Simulation summary

At the DFT (PBE) level, CsY2CAs (P4mm) shows a volume of 35.2 Å³ per atom. At the SevenNet-l3i5 (machine-learned potential) level, Ba3HfTi2O9 (P4/mmm, no. 123) shows a volume of 13.7 Å³ per atom.